{"formula": "Cs2Au2CdBi2", "sg": "I4/mmm, #139", "xc": "DFT-r2SCAN", "average volume per atom [Å³/atom]": 41.3}
{"formula": "MnFe3PtB4", "sg": "P42mc, #105", "xc": "DFT-r2SCAN", "largest atom-resolved magnetic moment [μ_B]": 2.41, "energy gain of the FM state over the most stable alternative spin configuration [meV per magnetic atom]": -21}
{"formula": "MoCoSi", "sg": "Imma", "xc": "DFT-r2SCAN", "theoretical band gap [eV]": 0.00}
{"formula": "Te", "sg": "Pm-3m, #221", "xc": "r2SCAN+D4", "formation energy [eV per atom]": 0.07, "experimental value": "Te (amorphous): formation enthalpy = 2.7 kcal/mol, or 0.117 eV/atom (298 K, amorphous precipitate)"}